crystal  case  functional  remark  log10 of the rate constant of the reaction from the adsorbed state in s⁻¹ (250 °C)
bare Cu(111) slab  reaction HfCp(NMe2)3 → Hf(C5H5)(NMe2)2* + NMe2* (HfCp(NMe2)3 = (cyclopentadienyl)tris(dimethylamido)hafnium) at a full inhibitor layer of butanoic acid (bound by nPrCOOH → C4H7O2* + ½ H2; 6.1 per nm²), less one molecule per cell,, 1.48 nm² supercell, gas pressure 10 Pa  transition-state theory on rev-vdW-DF2//r²SCAN+rVV10  not checked against measurements; a higher saddle may lie on the way; a surface atom is drawn up, over an unknown barrier; an unconfirmed saddle; with estimated vibrations  -20.4
bare W(110)  reaction [C4H9S]* + Hf(NMe2)4 → NMe2* + [C4H9S]Hf(NMe2)3 (Hf(NMe2)4 = tetrakis(dimethylamido)hafnium) at a full inhibitor layer of butanethiol (bound by BuSH → C4H9S* + ½ H2; 6.1 per nm²), 1.48 nm² cell, gas at 10 Pa  transition-state theory on rev-vdW-DF2//r²SCAN+rVV10  not checked against measurements; an inhibitor lifts off the surface, over an unknown barrier; from a constrained structure, not a true saddle; with estimated vibrations  -71.3
bare (100) face of TiN  reaction [C8H17O3P]H* + Ru(EtCp)2 → [C8H17O3P]Ru(EtCp)* + EtCpH (Ru(EtCp)2 = bis(ethylcyclopentadienyl)ruthenium) at a full inhibitor layer of octylphosphonic acid (bound by OctPO3H2 → PC8H18O3* + ½ H2; 5.0 per nm²), less one molecule per cell,, 1.78 nm² supercell, gas pressure 10 Pa  transition-state theory on rev-vdW-DF2//r²SCAN+rVV10  not checked against measurements; a lower path may exist; from a constrained structure, not a true saddle; its electronic state is in doubt; with estimated vibrations  -61.3
bare Ru(0001) slab  reaction [C5H14NSi]* + Hf(MeCp)2Me2 → Me* + [C5H14NSi]Hf(MeCp)2Me* (Hf(MeCp)2Me2 = dimethylbis(methylcyclopentadienyl)hafnium) at a full inhibitor layer of (dimethylamino)trimethylsilane (bound by SiMe3(NMe2) → SiC5H14N* + ½ H2; 1.9 per nm²), 1.57 nm² supercell, gas pressure 10 Pa  transition-state theory on rev-vdW-DF2//r²SCAN+rVV10  not checked against measurements; from a constrained structure, not a true saddle; the top may be a constrained point on the way into the layer; with estimated vibrations  2.8
amorphous HfO2 with 6.7 OH per nm²  reaction O-H* + CoCp(CO)2 → O-Co(CO)2* + CpH (CoCp(CO)2 = dicarbonyl(cyclopentadienyl)cobalt), 1.19 nm² cell, gas at 10 Pa  transition-state theory on optB88-vdW//r²SCAN+rVV10  r2SCAN+rVV10 missed its lab check on sticking probabilities; one patch of a glass that a learned potential made; other bonds change too; the saddle may be that of another motion; with estimated vibrations  -3.8
a-SiO2 (4.1 OH/nm²)  reaction Ru(tmm)(CO)3 → Ru(tmm)(CO)2* + CO (Ru(tmm)(CO)3 = tricarbonyl(trimethylenemethane)ruthenium) at a full inhibitor layer of octylphosphonic acid (bound by OctPO3H2 + OH* → PC8H18O3* + H2O; 4.1 per nm²), less one molecule per cell,, 1.45 nm² supercell, gas pressure 10 Pa  transition-state theory on rev-vdW-DF2//r²SCAN+rVV10  not checked against measurements; a higher saddle may lie on the way; from a constrained structure, not a true saddle; one patch of a glass that a learned potential made; the reference layer relaxed to a lower form; the slab has a lower form; with estimated vibrations  -12.0